DFT results

Calculations on Ga₅PAsSb₃ (R3m, rhombohedral) with optB88-vdW yield a calculated band gap of 0.00 eV.